zinc oxide [No. 156], substitutional Cd impurity at the Zn site (site 6 of 6), 1 out of 18 | r²SCAN+SOC | ΔE_sub: 1.13 eV
GaB3N2P2 [No. 8] | BEEF-vdW | average DOS within approximately ±0.4 eV of the Fermi level: 0.109 states/eV per atom